Computed values

CsBaF3 (Cmcm)
functional: r²SCAN
formation energy: -3.57 eV per atom

NbSe2Br2 (C2/m)
functional: optB86b-vdW
formation energy: -0.78 eV per atom

KSrIrH6 (F-43m)
functional: r²SCAN
formation energy: -0.64 eV per atom

LaCd2SbO6 (P42/n)
functional: r²SCAN
formation energy: -2.08 eV per atom